DFT results

A surface Ru atom (bonded to 9 Ru, and to Cl and Si of the adsorbate; level with the adsorbate-free surface's top heavy atom) beside reacted SiH2Cl2 (split into Cl2Si (on Ru) and 2 × H (on Ru)) on pristine ruthenium (0001) substrate (surface concentration Γ = 0.99 nm⁻²) was studied in r2SCAN ΔSCF on r2SCAN+rVV10 geometries (remark: its lab check passed, but had no case like this; other products may be lower), where its Ru 3d5/2 binding energy (referenced to the Fermi level, calibrated to one measured line) equals 279.76 eV, its Ru 3d5/2 core-level shift with respect to the substrate line equals -0.24 eV, its initial-state part of BE(Ru 3d5/2) − BE(substrate Ru 3d5/2) equals -0.19 eV and its screening component of the substrate-referenced ruthenium 3d5/2 binding-energy shift equals -0.05 eV. The reaction [C4H9O3P]H* + Hf(MeCp)2Me(OMe) → [C4H9O3P]Hf(MeCp)2(OMe)* + CH4 (Hf(MeCp)2Me(OMe) = methoxo(methyl)bis(methylcyclopentadienyl)hafnium) at a full inhibitor layer of butylphosphonic acid (bound by BuPO3H2 → PC4H10O3* + ½ H2; 5.4 per nm²) on clean (111) surface of copper (in-plane cell area 1.48 nm², pressure of the gas 10 Pa) was studied in transition-state theory on rev-vdW-DF2//r2SCAN+rVV10 (remark: not checked against measurements; from a constrained structure, not a true saddle; with estimated vibrations), where its log10(k/s⁻¹) from the adsorbed state at 250 °C equals -35.8. Within RPBE//rev-vdW-DF2, the reaction Ni(CH3CH(CH2)NCHCHNCH(CH3)CH3)* → Ni* + CH3CH(CH2)NCHCHNCH(CH3)CH3* on Ni-terminated δ-Ni2Si(100) (axes b < a < c) (remark: this method puts whole depositions too far uphill) is found to have a reaction energy with each species adsorbed separately of -0.12 eV. Within r2SCAN meta-GGA, an O atom (bonded to 2 In, 1 Ga and 1 Zn; 3.15 Å from the defect) at an O vacancy holding two H (charge +2; as one H on metal and a hydroxyl; the missing O was bonded to 3 In and 1 Ga; nearest metals In at 2.1 Å, In at 2.2 Å, Ga at 2.3 Å, In at 2.4 Å and Ga at 3.4 Å) in a-InGaZnO4 (remark: such values missed their lab check; a learned potential made the glass) is found to have a ¹⁷O C_Q of -1.47 MHz and a quadrupolar asymmetry of 0.54. polar orthorhombic (Pca21) ZrO2 ((101) film at -2% biaxial strain) was studied in DFT (PBEsol) (remark: not checked against measurements), where its a lattice parameter equals 5.257 angstrom, its cell length b equals 4.950 angstrom and its lattice parameter c equals 5.065 angstrom. the surface reaction CH3_ads → CH2_ads + H_ads on NiSi(010) terminated by both Ni and Si atoms (axis convention b < a < c) was studied in optB88-vdW//rev-vdW-DF2 (remark: the same calculation in rev-vdW-DF2 missed its lab check), where its activation energy (E_a) relative to the adsorbed reactant state equals 1.51 eV. Within r2SCAN molecular dynamics, the N recoil in aluminum nitride (#186) (wurtzite-type, 192-atom supercell at 0 K, one trajectory, recoil atom 4-fold coordinated by Al, launched with 29.7 eV along [-0.79 -0.21 1 -0.34], 40° from head-on with a bonding partner, Al atom 1.5 Å along the launch line and 1.2 Å off it) is found to have a ΔE_pot at 294.86 fs (relative to the pristine crystal) of 15.23 eV. A vacancy of Ge in rutile GeO2 (P42/mnm) (charge -2, spin 1, about Ci symmetry, nucleus: O with 3 Ge at 1.88 to 1.93 Å, 2.48 Å from the atom with the most spin, mean of 2 alike) was studied in HSE06 hybrid DFT, where its ¹⁷O A-tensor eigenvalue of smallest magnitude equals -1.10 MHz, its ¹⁷O A-tensor eigenvalue of intermediate magnitude equals -1.42 MHz, its ¹⁷O principal hyperfine coupling constant (largest in magnitude) equals -20.3 MHz and its core-polarisation term of the isotropic ¹⁷O HFCC equals 5.08 MHz. Br⁻ production by DEA to gas-phase GeCl3Br with GeCl3 as the neutral fragment was studied in PBE0-D3(BJ)//ωB97X-D3(BJ) (remark: not checked against measurements), where its thermochemical threshold at 0 K equals -0.11 eV. The removal of one surface atom as SiF4(g) on Si(100) slab with HF uptake of 5.1 molecules per square nanometre, built from the bare p(2×2) surface with buckled dimers (periodic surface cell, 1.18 nm² in area) was studied in RPBE//r2SCAN+rVV10 (remark: not checked against measurements; a rebuilt layer, which a real surface needn't reach; an upper bound), where its E_rem, lowest value among the sites found, any ligands sourced from the surface equals 1.24 eV. interfacial Cu at coincident Mo(110)/TiN(001) (one solute per 0.84 nm² of interface, lattice-matched at 12:10 surface cells with a 26.2° twist, mismatch strain of -1.9% and -4.1% taken up by TiN) was studied in DFT (PBEsol) (remark: the same calculation in r2SCAN missed its lab check; an idealized interface, with no sites tried inside the TiN; the fracture surfaces are metastable), where its Δ(2γ_int) per solute atom in the Rice-Wang model, solute on the TiN fracture surface (negative = embrittling) equals 2.60 eV. Within harmonic transition-state theory on RPBE//rev-vdW-DF2, the reaction Mo(CH2CHCH2)Cp(CO)* → Mo(CH2CHCH2)(CO)* + (Cp)* on Mo(111) (remark: DFT didn't follow the whole path) is found to have a log10(k_f/s⁻¹) at 200 °C of 10.2, a log10(k_f/s⁻¹) at 300 °C of 10.8, a log10(k_f/s⁻¹) at 400 °C of 11.3 and a log10 of the reverse rate coefficient in s⁻¹ per surface site at 300 °C, for unit coverages of the reacting species of 2.7. Within rev-vdW-DF2//r2SCAN+rVV10, the reaction O-Zr(C5H5)(NMe2)2* + O3 → O-Zr(C5H5)(NMe2)(NMeCH2-OOOH)* (oxidant's insertion; following O-H* + ZrCp(NMe2)3 → O-Zr(C5H5)(NMe2)2* + HNMe2; the grafted Zr is bonded to one O of the surface) on alpha-cristobalite SiO2 (101) surface, single silanol coverage 4.9 /nm² (slab model with a 1.63 nm² lateral cell) (remark: not checked against measurements; an electron probably moves on adsorption; the surface has already gained unpaired spins) is found to have an E_ads before reaction (negative = bound) of -0.83 eV. Cu diffusion via vacancies in tantalum nitride (#187) (substitutional on the Ta site, paired with V_Ta) was studied in r2SCAN meta-GGA (remark: this method missed its lab check), where its activation energy for diffusion with a frozen-in vacancy concentration equals 2.25 eV. Within DFT (PBEsol), polar orthorhombic (Pca2_1) HfO2, Ta on 12.5% of cation sites, compensating cation vacancies on 3.12% of cation sites (cell and ions relaxed to zero stress, single Hf27Ta4O64 SQS cell) (remark: not checked against measurements) is found to have a B_VRH of 199 GPa and a VRH shear modulus of 106 GPa. Within r2SCAN meta-GGA, a Zn atom (with a share of the trapped electrons; neighbours O at 2.00, 2.03 and 2.10 Å; nearest metal Zn at 2.52 Å; 2.41 Å from the defect) at interstitial H (charge -1; as a hydroxyl; nearest metals Zn at 2.2 Å, Zn at 2.4 Å, Zn at 2.4 Å, Zn at 2.4 Å and Zn at 2.4 Å) in amorphous In-Zn-O with In:Zn = 1:3 (remark: such values missed their lab check; a learned potential made the glass; it may ionize in a larger cell; metals trap two of the electrons, and in HSE06 such forms are almost never as stable as charge +1) is found to have a ⁶⁷Zn quadrupole coupling constant (C_Q) of -13.9 MHz and a quadrupolar asymmetry of 0.89.